According to r²SCAN on HSE06 geometries, the silicon–vacancy complex (SiGa–VGa) in GaAs (gallium monoarsenide) (charge -1, spin 1/2, about C1 symmetry, nucleus: As with 4 Ga at 2.46 to 2.50 Å, 4.08 Å from the atom with the most spin) (remark: the isotropic part lacks core polarization; in a test radical the isotropic part was over 25% off the all-electron value) has an isotropic ⁷⁵As hyperfine coupling a of 27.7 MHz and an axial ⁷⁵As hyperfine coupling b (A∥ = a + 2b) of 18.1 MHz.